Calculated properties

- In2GaAlO6 in P-6m2, Zn substituting for Al, 1 in 4: LDA net μ_spin per cell 1 μ_B, largest atomic spin magnetic moment 0.117 μ_B
- zinc-blende SnC in F-43m, (110) surface, 7.1 Å film, hydrogen-capped: PBE+D3(BJ) electron affinity (EA) 2.36 eV
- HfSnS4 in Imma, (110) surface, 5.1 Å film: rev-vdW-DF2 electron affinity (EA) 5.07 eV
- orthorhombic TaNbN2 (tantalum niobium nitride) in #26, (010) slab, film 11.5 angstroms in thickness: GGA-PBE density of states within about 0.2 eV of the Fermi energy 0.421 states/eV per atom
- Li2MgZrO4 in I-4m2, (100) surface, 6.3 Å film: r2SCAN+D3(BJ)-ATM surface energy σ 1.25 J/m2
- monoclinic TaNb3O10 (tantalum niobium oxide) in #6: LDA cell volume per atom 16.7 Å³/atom
- tetragonal Be3MgO4 (beryllium magnesium oxide) in #121, gallium-for-magnesium substitution, 1-in-8 replacement: r²SCAN substitutional energy 4.89 eV
- rhombohedral Zn2SeTe(11-20) surface in #160, film 6.2 angstroms in thickness: HSE06 ionization energy 5.98 eV